Calculated properties

compound, case, theory, mean Bader charge of V [e], mean Bader charge of Zr [e], mean Bader charge of O [e], mean Bader charge of N [e]
antipolar orthorhombic (Pbca) ZrO2 with V on 12.5% of the cation sites and N on 6.25% of the anion sites, "stress-free, one quasi-random Zr28V4O60N4 cell", r2SCAN+rVV10, 2.17, 2.68, -1.32, -1.14